Computed values

crystal	symmetry	functional	E_surf [J/m2]
In3AsP2(0 1 0)	Imm2, No. 44	r2SCAN meta-GGA	0.65